{"formula": "bare Cu(111) as against amorphous SiO2 with 4.1 × 10¹⁴ OH/cm²", "case": "initial uptake of (cyclopentadienyl)tris(dimethylamido)hafnium after the inhibitor methanesulfonic acid (100 Pa; a layer with a one-molecule gap in each cell wherever it stays), partial pressure of the precursor: 10 Pa", "xc": "transition-state theory on optB88-vdW//r²SCAN+rVV10 (no better than guessing on published processes)", "remark": "r2SCAN+rVV10 missed its lab check on sticking probabilities; first steps on ideal surfaces, not a film's selectivity; one patch of a glass that a learned potential made; the slab has a lower form; this approach missed its lab check on selectivity; uptake on Cu(111) is rough; uptake on SiO2 is rough", "log10 of the uptake rate ratio of Cu(111) to SiO2 at 150 °C": 3.0, "log10 of the uptake rate ratio of Cu(111) to SiO2 at 250 °C": 3.0}